DFT results

Q: What does HSE06 on r²SCAN geometries give for an O atom (bonded to 3 In and 1 Ga at 1.90 to 2.27 Å) in a-InGaZnO4 (cooling rate 3 K/ps) (melt-quench model no. 3, without defects) (remark: such values missed their lab check; a learned potential made the glass)?
A: The ¹⁷O quadrupole coupling C_Q (eQV_zz/h) is -2.92 MHz.